Crystal & Symmetry & Functional & Result \\
\hline
Pd4Ag3Sn & I4/mmm & r2SCAN & unscreened free-carrier plasma energy ħω_p 5.84 eV; minimum unscreened plasma energy over polarizations 5.21 eV; plasmonic quality factor −ε1/ε2 at 633 nm 0.47; opaque-surface solar absorptance α_sol 35 %; luminous transmittance of a 10 nm thick film 31 %; spectral width of the hyperbolic regime 0.00 eV \\
Al5InY6 & Immm & r2SCAN & unscreened free-carrier plasma energy ħω_p 3.68 eV; minimum unscreened plasma energy over polarizations 3.58 eV; lowest plasmon frequency 13.42 eV; plasmonic quality factor −ε1/ε2 at 633 nm 0.09; opaque-surface solar absorptance α_sol 41 %; luminous transmittance of a 10 nm thick film 16 % \\
Al2Pt2MgSc & P-3m1 & r2SCAN & unscreened free-carrier plasma energy ħω_p 5.90 eV; minimum unscreened plasma energy over polarizations 5.80 eV; lowest plasmon frequency 15.07 eV; plasmonic quality factor −ε1/ε2 at 633 nm 0.38; opaque-surface solar absorptance α_sol 36 %; luminous transmittance of a 10 nm thick film 34 % \\
ZnZr4C3 & P63/mmc & r2SCAN & unscreened free-carrier plasma energy ħω_p 3.02 eV; minimum unscreened plasma energy over polarizations 1.85 eV; lowest plasmon frequency 16.34 eV; opaque-surface solar absorptance α_sol 49 %; luminous transmittance of a 10 nm thick film 36 %; spectral width of the hyperbolic regime 0.00 eV \\